Calculated properties

| Formula | Symmetry | System | Functional | Remark | Result | experimental value |
|---|---|---|---|---|---|---|
| rhombohedral scandium sesquiselenide (Sc<sub>2</sub>Se<sub>3</sub>) | R-3 | - | r²SCAN | - | theoretical bandgap energy 1.3 eV | Sc2Se3 (Fddd): band gap 2.13 eV |
| Sn4SiGe5 | Imm2 | - | DFT-LDA | - | density of states N(E) averaged over approximately E<sub>F</sub> ± 0.4 eV 0.115 states/eV per atom | - |
| tetragonal NaLiRaSnSe<sub>4</sub> | I-4 | - | r²SCAN | - | average volume per atom 30 Å³/atom | - |
| orthorhombic MgGa<sub>2</sub>SnN<sub>4</sub> | Pmm2 | - | DFT-LDA | doubtful | ε<sub>s</sub> 11 | - |
| orthorhombic V<sub>2</sub>Ni<sub>2</sub>PtPd | Pmm2 | (100) plane strained biaxially by -1.5% | OFR2 | - | density of states N(E) averaged over approximately E<sub>F</sub> ± 0.2 eV 0.831 states/eV per atom; strain energy E<sub>s</sub> 7.379 meV per atom; average in-plane stress (σ<sub>xx</sub> + σ<sub>yy</sub>)/2 (tensile > 0) -6.082 GPa | - |
| Y3Au2Zn | P4/mmm | - | PET-MAD-S 1.6 (machine-learned potential) | - | average volume per atom 23 Å³/atom | - |
| tetragonal MgY<sub>2</sub>Ag | P4/mmm | - | GGA-PBEsol | - | minimum optical phonon frequency ω<sub>min</sub> at the Γ point (imaginary modes negative) 91.67 1/cm; e-ph resistivity at 300 K (I ∥ ab) 48.09 μΩ·cm; phonon resistivity ρ<sub>ph</sub> parallel to c at T = 300 K 60.52 μΩ·cm; total EPC strength λ 0.484; mean free path l<sub>e</sub> of conduction electrons at 300 K 3.967 nm | - |
| trigonal BaInSiH | P3m1 | - | vdW-DF-C09 | - | CBM effective mass 0.30 m_0 | - |
| fluorite-type platinum dialuminide | Fm-3m | uniaxial [111] strain of -2.4% | HSE | - | theoretical bandgap energy 0.0 eV | unstrained PtAl2 (Fm-3m): band gap 0 eV (a metal, no gap) |
| rhombohedral CrMo<sub>4</sub> | R-3m | - | PET-OMat-S (machine-learned potential) | - | bulk elastic modulus 240 GPa | - |
| orthorhombic NbPd<sub>2</sub> | Immm | (100) plane strained biaxially by -3% | LAK | - | density of states N(E) averaged over approximately E<sub>F</sub> ± 0.2 eV 0.565 states/eV per atom; mean carrier speed at the Fermi energy 5.203 10⁵ m/s | - |
| monoclinic FrTlIBr | P2/m | - | GGA-PBEsol | - | bulk elastic modulus 15 GPa | - |
| Al2Sn4O11 | P-1 | - | r²SCAN+D3(BJ) | - | minimum optical phonon frequency ω<sub>min</sub> at the Γ point (imaginary modes negative) 75.69 1/cm; ⟨ε<sub>∞</sub>⟩ 3.527; long-wavelength refractive index n<sub>∞</sub> averaged over polarisation directions 1.878 | - |
| Ti3Pt3Ge2Si | I-4m2 | - | WC | - | average volume per atom 17 Å³/atom | - |
| monoclinic CsKTl<sub>2</sub>O<sub>2</sub> | Cm | - | N12 | doubtful | directional harmonic mean hole mass ⟨1/m<sub>h</sub>*⟩⁻¹ 2.576 m_0 | - |
| trigonal Ga<sub>2</sub>AlN<sub>3</sub> | P3m1 | uniaxial [0001] strain of +3% | HSE06+BSE | - | 589 nm refractive index with excitonic contributions included 2.358 | - |
| orthorhombic WRuIrCu | Pmmm | - | r²SCAN | - | density of states N(E) averaged over approximately E<sub>F</sub> ± 0.2 eV 0.534 states/eV per atom; mean carrier speed at the Fermi energy 3.708 10⁵ m/s; isotropically averaged Drude plasma energy 4.090 eV; direction-averaged resistivity scaling figure of merit (ρ<sub>0λ</sub>) 15.22 10⁻¹⁶ Ω m² | - |
| tetragonal Li<sub>2</sub>InGaO<sub>4</sub> | I-4 | at a pressure of 6 GPa | B3PW91 | - | theoretical direct band gap 4.313 eV | - |
| orthorhombic Al<sub>3</sub>Ga<sub>2</sub>N<sub>4</sub>P | Imm2 | - | PET-OMat-S (machine-learned potential) | - | ΔE<sub>f</sub> -0.8 eV/atom | - |
| BaCaZn2Al2 | P-3m1 | - | HSE | - | ΔE<sub>f</sub> -0.3 eV/atom | - |
| trigonal Ti<sub>3</sub>Sn<sub>2</sub>S<sub>5</sub>Se<sub>5</sub> | P3m1 | at a pressure of 4 GPa | HSE06+D3(BJ) | - | theoretical bandgap energy 0.0 eV | - |
| TlNbO4 | P2/c | - | r²SCAN | - | ε<sub>s</sub> 25 | - |
| tetragonal Mn<sub>2</sub>W | I4/mmm | - | DFT-LDA | - | density of states N(E) averaged over approximately E<sub>F</sub> ± 0.4 eV 1.506 states/eV per atom; spin polarization near the Fermi level 36.45 %; maximum spin magnetic moment on a single atom 1.611 Bohr magnetons | - |
| tetragonal BaLaMg<sub>2</sub> | P4/mmm | - | HSE | - | C<sub>13</sub> 19.78 GPa; C<sub>33</sub> 29.68 GPa; C<sub>44</sub> 26.11 GPa; ν<sub>H</sub> 0.244; polycrystalline longitudinal elastic wave velocity v<sub>l</sub> 3.421 km s⁻¹; polycrystalline shear wave velocity 1.990 km s⁻¹ | - |
| tetragonal TiIrCuAl<sub>6</sub> | P4mm | - | HISS | - | density of states N(E) averaged over approximately E<sub>F</sub> ± 0.2 eV 0.294 states/eV per atom | - |
| cubic SrAl<sub>2</sub>Y | Fm-3m | - | PET-OMat-S (machine-learned potential) | - | minimum optical phonon frequency ω<sub>min</sub> at the Γ point (imaginary modes negative) 133.1 1/cm | - |
| L12 TiCo<sub>3</sub> | - | (001) plane strained biaxially by +0.75% | GGA-PBEsol | without LO-TO splitting | highest optical phonon frequency at Γ 294 1/cm | - |
| orthorhombic ZrPt<sub>2</sub> | Immm | - | HSE | - | average volume per atom 17 Å³/atom | - |
| L12 CrPd3 | Pm-3m | +6.75% shear strain between [110] and [001] | GGA-PBEsol | not the ground state | minimum optical phonon frequency ω<sub>min</sub> at the Γ point (imaginary modes negative) 134.3 1/cm | - |
| trigonal HfSnS<sub>2</sub>Te<sub>2</sub> | P3m1 | - | rVV10 | without LO-TO splitting | highest optical phonon frequency at Γ 281 1/cm | - |
| tetragonal manganese distannide (MnSn<sub>2</sub>) | I4/mcm | - | DFT-LDA | - | magnetic moment 0.8 Bohr magnetons per atom | - |
| rhombohedral Sr<sub>4</sub>As<sub>2</sub>HBr | R-3m | - | HSE | - | theoretical bandgap energy 2.1 eV | - |